Computed values

Within r2SCAN, SnZrO4 in C2/c is found to have an energy relative to the I-4m2 structure of -18.00 meV/atom.